crystal  case  functional  remark  nuclear quadrupole coupling constant C_Q of ²H [MHz]  EFG tensor asymmetry
low-density amorphous InGaZnO4 (5.24 g/cm³)  H atom (neighbours Ga at 1.57 Å (which has 3 O), Zn at 1.87 Å (2 O); nearest O at 2.83 and 2.83 Å; H at 2.24 Å) at an O vacancy holding two H (charge 0; as two H on metals; the missing O was bonded to 2 Ga and 1 Zn; nearest metals Zn at 1.7 Å, Ga at 2.0 Å, Ga at 2.7 Å, Zn at 2.8 Å and Zn at 3.5 Å)  HSE06 on r2SCAN geometries  such values missed their lab check, which had only other elements; a learned potential made the glass; includes a lasting rearrangement of the glass  0.078  0.25